Simulation summary

Crystal; Symmetry; Case; Functional; Surface energy [J/m²]
orthorhombic InAu2Sb; Pmmn, no. 59; (100) face, t_film = 8.7 Å; MACE-MPA-0 (machine-learned potential); 0.52